When a neutral missing Sr atom (18-fold site) in monoclinic Ga9Sr5 (space group C2/m, monoclinic) (supercell of 42 atoms) is calculated with HSE06, the electronic density of states near the Fermi level (within about 0.4 eV) is 0.322 states/eV per atom.
We ran GAM on trigonal Hf3S5Te (space group P3m1, trigonal) (remark: doubtful) and found that its electronic density of states near the Fermi level (within about 0.4 eV) is 0.204 states/eV per atom.
When a substitutional N impurity at the O site (4-fold site) in orthorhombic Cu3NiO6 (space group Cmmm, orthorhombic) (sublattice concentration 1/18) is calculated with PBEsol, the electronic density of states near the Fermi level (within about 0.4 eV) is 0.622 states/eV per atom, the net magnetic moment of the simulation cell (spin only) is 0.000 μ_B and the maximum site-projected spin moment is 0.000 μ_B.
When a neutral missing N atom (site 3 of 5) in monoclinic Ga6N5Sb (space group Pm, monoclinic) (supercell of 24 atoms) is calculated with r²SCAN, the electronic density of states near the Fermi level (within about 0.4 eV) is 0.145 states/eV per atom.
When tetragonal AuPd9Sn2 (space group P4/mmm, tetragonal) is calculated with MS1, the electronic density of states near the Fermi level (within about 0.4 eV) is 0.809 states/eV per atom.
We ran LDA on Hf5Ge3 (space group P63/mcm) and found that its electronic density of states near the Fermi level (within about 0.4 eV) is 0.514 states/eV per atom.
When a neutral C vacancy in Zr4C2SiSn (space group P-6m2) (32-atom cell) is calculated with PBEsol, the electronic density of states near the Fermi level (within about 0.4 eV) is 0.439 states/eV per atom.
We ran HSEsol on a substitutional Ni impurity at the Pt site in hexagonal GePt2Y (space group P63/mmc, hexagonal) (sublattice concentration 1/16) and found that its electronic density of states near the Fermi level (within about 0.4 eV) is 0.284 states/eV per atom.